- GaAlN2 (R3m), at 2 GPa: DFT-LDA calculated band gap 3.05 eV
- ZnZrRh (#129): DFT (PBEsol) calculated band gap 0.00 eV
- Rb2CuAuC4 (#47): MS2 calculated band gap 1.90 eV
- TiCrNiAl (#216), under uniaxial strain of +2.4% in the [001] direction, other dimensions fixed: AM05 calculated band gap 0.00 eV
- sinoite (Si2N2O), +4.5% biaxial strain parallel to (001), zero out-of-plane strain: r2SCAN meta-GGA calculated band gap 4.88 eV
- Ca3Sn2PbSe6 (C2/m): N12 (remark: doubtful: the gap is so narrow that the bands may be crossed or inverted) calculated band gap 0.07 eV
- Mg3BN3 (#123), 15 GPa: HSE06 hybrid DFT calculated band gap 1.34 eV
- Ti3Zn2Al (P4/mmm): vdW-DF3-opt2 calculated band gap 0.00 eV
- MnFe2S4 (#12): HSE06 hybrid DFT calculated band gap 0.00 eV
- Ti4ZnAlN2 (P-6m2): HSE06 hybrid DFT calculated band gap 0.00 eV
- TiRu2 (Fd-3m), on the lattice of TiCo2: HISS+SOC calculated band gap 0.00 eV
- ZnAl2SeTe3 (#1), under uniaxial strain of -2.25% in the [001] direction, other dimensions fixed: r2SCAN meta-GGA calculated band gap 2.08 eV